Calculated properties

1. Ga2PAs in P3m1, +3% shear strain between [11-20] and [1-100]: DFT (PBEsol) hole mass (harmonic mean over directions) 0.160 m_e, energy relative to the unstrained cell 2.905 meV/atom, shear stress 1.452 GPa
2. LaPt5 in P6/mmm: r2SCAN meta-GGA density of states within about 0.2 eV of the Fermi level 0.674 states/eV per atom
3. Ag2Au2TeSe in Amm2: SevenNet-0 (machine-learned potential) volume 25.2 Å³ per atom
4. Cd2SeS in Pmn21: DFT (PBE) (remark: doubtful) hole mass (harmonic mean over directions) 0.221 m_e
5. Ge3Si3N8 in R3, -1.5% biaxial strain in the (0001) plane: DFT (PBEsol) mean electron mass 0.38 electron masses
6. trigonal GaYN₂ in P3m1: HSE06 hybrid DFT calculated band gap 1.91 eV
7. CaMgF4 in P4/mmm: DFT-LDA volume 11.0 Å³ per atom
8. trigonal ZnCdMgO₃ in P3m1: DFT-LDA (remark: doubtful: it includes the strain energy of another functional's geometry) energy of formation -1.93 eV per atom